Calculated properties

Crystal; System; Theory; Remark; Mean S-Si ICOHP for added sulfur bonded to 2 Si [eV]; Average S–Si ICOBI of added S atoms coordinated to 2 Si
initially bare α-quartz SiO2(0001), closed by siloxane bridges, after replacing 1.4 O per nm² by S; 1.44 nm² cell; r2SCAN+rVV10; from a provisional projection; -7.64; 0.94